Simulation summary

Formula; Symmetry; Method; Remark; Result
Sr2Ca2Bi2S; I4/mmm; r2SCAN+rVV10; -; "Pugh's ratio B/G 1.45; longitudinal wave speed c_L 3.88 km s⁻¹; shear wave velocity 2.33 km s⁻¹; mean acoustic wave velocity 2.57 km s⁻¹; Debye temperature θ_D 238 K; minimum lattice thermal conductivity κ_min 0.46 W/(m·K)"
Cs2HgPo; Fm-3m; HSE06; -; computed band gap 2.21 eV
Sc2MgHfAs4; P2/m; r2SCAN; -; "imaginary part of the interband dielectric function at 0.5 eV 19; imaginary part of the interband dielectric function at 0.75 eV 7.7; imaginary part of the interband dielectric function at 1 eV 2.6; imaginary part of the interband dielectric function at 1.25 eV 11; imaginary part of the interband dielectric function at 1.5 eV 15; imaginary part of the interband dielectric function at 2 eV 16"
CdZnO2; P-4m2; r2SCAN; -; "number of 4d electrons per cadmium atom in filled states 9.9; centroid of the occupied Cd 4d PDOS (E_VBM = 0) -6.86 eV; number of 3d electrons per zinc atom in filled states 9.9; centroid of the occupied Zn 3d PDOS (E_VBM = 0) -4.51 eV; number of 2p electrons per oxygen atom in filled states 5.4; centroid of the occupied O 2p PDOS (E_VBM = 0) -2.52 eV"
Pd5AgSe; P4/mmm; r2SCAN; -; atomic volume 16.2 A^3/atom
Sr9Sb3N2; P-3m1; r2SCAN+rVV10; metallic, and in good metals electrons carry most of the heat; "Pugh's ratio B/G 1.41; longitudinal wave speed c_L 4.10 km s⁻¹; shear wave velocity 2.47 km s⁻¹; mean acoustic wave velocity 2.74 km s⁻¹; Debye temperature θ_D 261 K; minimum lattice thermal conductivity κ_min 0.52 W/(m·K)"
KYZnTe3; Cmcm; r2SCAN+rVV10 shifted to the HSE06 gap; -; "index of refraction along a at a wavelength of 589 nm 3.00; refractive index along the b axis at 589 nm 2.71; n (E ∥ c, λ = 589 nm) 2.91"
Ag3BiSb2S6; P-1; r2SCAN shifted to the HSE06 gap + spin-orbit coupling; -; "computed onset–gap separation (E_onset − E_gap) 0.10 eV; direct-transition absorption onset at α = 10 × 10⁴ cm⁻¹ 2.22 eV; α_direct at λ = 589 nm 6.6 per μm; ideal solar cell efficiency for a 0.5 μm thick absorber with direct absorption only 26.7 %"